Simulation summary

| compound | symmetry | theory | hole Fröhlich coupling constant | Frohlich parameter (electron) |
|---|---|---|---|---|
| ZnAs2 | P21/c | DFT-r2SCAN | 0.16 | 0.097 |
| hexagonal perovskite Ta4Ba5O15 | - | DFT-r2SCAN | 4.8 | 3.5 |
| NiAs-type BaO | - | DFT-r2SCAN | 3.3 | 2.5 |
| MgSnSb2 | I-42d | DFT-r2SCAN | 0.13 | 0.069 |
| ZnAg2SiSe4 | I-4 | DFT-r2SCAN | 0.86 | 0.36 |
| trirutile Ta2MgO6 | - | DFT-r2SCAN | 3.1 | 3.1 |
| CaSc2O4 | Pnma | DFT-r2SCAN | 3.9 | 2.6 |
| Ta4CaO11 | P6322 | DFT-r2SCAN | 4.3 | 5.8 |